First-principles data

1. FeCoNi4 (Pmm2), (110) surface, 6.0 Å film: HSE06 theoretical band gap 0.0 eV
2. C1 N3 Nb2 Ti2 (P4/mmm), (110)-oriented surface, 10.8 Å slab: r2SCAN+D3(BJ) density of states within about 0.2 eV of the Fermi level 0.389 states/eV per atom
3. ScInBiO2 (I4mm): HSE06 theoretical band gap 0.0 eV
4. Hg2 Mg1 Te5 Zn2 (I-4m2): PET-OMat-S (machine-learned potential) bulk modulus 36 GPa
5. Ba3 Cd3 Ga6 Li1 Zn2 (C2): HSE06 theoretical band gap 0.0 eV
6. Ba1 Fe1 N3 (C2/m), (010)-oriented surface, 4.4 Å slab: PBEsol+DMFT largest lasting moment of a d shell in the paramagnet 0.977 μB, largest instantaneous moment of a d shell 2.039 μB, mass enhancement of the quasiparticles 2.212
7. In4 Ta1 Ti5 (P4/mmm), (110)-oriented surface, 8.3 Å slab: PET-OMat-S (machine-learned potential) surface energy 1.2 J/m2
8. Mo1 Nb1 Ta1 W1 (F-43m), (110)-oriented surface, 4.5 Å slab: rMS-RPBEl (remark: doubtful: it includes the strain energy of another functional's geometry) surface energy 2.9 J/m2
9. Ag4 Cu3 (C2/m), (110)-oriented surface, 10.9 Å slab: HSE06 work function 4.2 eV
10. As4 Hf1 Sc7 (I-42m): SevenNet-0 (machine-learned potential) energy of formation -0.9 eV/atom
11. MgGeP2 (magnesium germanium diphosphide) (I-42d), point defect Si_Ge, 1 out of 10: HSE06 theoretical widest gap near the Fermi level 2.117 eV, theoretical gap between filled and empty levels 2.117 eV; vs expt.: undoped MgGeP2 (sphalerite, F-43m): band gap 2.0 eV
12. Ga1 Ge3 Te4 Y8 (R-3m), neutral point defect Vac_Y (next to 3 Ge and 3 Te), relative to the pure elements, supercell of 32 atoms: r²SCAN defect formation energy 5.0 eV